At the DFT (r2SCAN) level, FeGeOSe (space group Pca21, No. 29) shows a Néel point of 199 K and a magnetic transition temperature from mean-field theory (MFT) of 388 K.
According to r2SCAN + spin-orbit coupling, LaNiIrGe2 (space group I-4m2, No. 119) has a MAE density of 0.034 MJ/m³ and a magnetocrystalline anisotropy energy of 0.019 meV per magnetic atom.